Calculated properties

(101) face of alpha-cristobalite SiO2 carrying 4.9 hydroxyls per square nanometre as single silanols, O atom (in C8H21HfN2O2; bonded to H and C; accepting 2 H bonds from O, donating an H bond to O) of the adsorbed product of the step O-Hf(NEtMe)3* + glycol → O-Hf(NEtMe)2(OCH2CH2OH)* + HNEtMe (earlier: Hf(NEtMe)4 binds at O-H and loses NEtMe as HNEtMe), at a coverage of 0.61/nm²
functional: HSE06 ΔSCF on r2SCAN+rVV10 geometries
remark: not checked against measurements; the product may have lower forms
core-level O 1s binding-energy shift (relative to O bonded to H and C in gaseous glycol, a mean over 2 such atoms): 0.20 eV

Ga2O3 in the amorphous state, O atom (neighbours Ga at 1.82 Å (which has 4 O), Ga at 1.88 Å (5 O), Ga at 1.93 Å (4 O); 2.4 Å from the defect) at an O vacancy holding one H (charge -1; as H on metal; the missing O was bonded to 3 Ga; nearest metals Ga at 1.4 Å, Ga at 1.5 Å, Ga at 2.6 Å, Ga at 2.8 Å and Ga at 3.4 Å)
functional: HSE06 ΔSCF on r2SCAN geometries
remark: not checked against measurements; a learned potential made the glass; the structure isn't a minimum in HSE06; metals trap two of the electrons; without the cell's charged background, about 0.2 eV higher per unit of positive charge
ΔEB(O 1s) with respect to the pristine-film O average: -0.09 eV

monoclinic HfO2(001) slab supported on non-crystalline SiO2, O atom (bonded to 1 Si at 1.80 Å and 2 Hf at 2.03 to 2.12 Å; 3.4 Å from the defect's centre; at the interface) at an O vacancy (charge -2; 3.4 Å into the monoclinic HfO2 from the interface) in a stack
functional: r2SCAN ΔSCF on HSE06 geometries
remark: atoms' shifts narrowly missed their lab check; one small model of the interface
O 1s BE shift vs. the mean BE inside defect-free m-HfO2: -0.76 eV

HfO2 on Si(001), O atom (bonded to 1 Si at 1.63 Å and 1 Hf at 2.08 Å with an angle of 131°; 2.0 Å from the defect's centre; 0.9 Å into the amorphous HfO2 from the interface) at a Si vacancy (charge 0; 0.4 Å into the Si from the interface) in a stack
functional: PBEsol ΔSCF on HSE06 geometries
remark: atoms' shifts narrowly missed their lab check; one small model of the interface
ΔBE (O 1s, same atom, with defect minus without): -1.50 eV
initial-state term of ΔEB(O 1s) relative to the same atom in the defect-free model: -1.38 eV
final-state (screening) contribution to the O 1s binding energy shift relative to the same atom in the defect-free structure: -0.12 eV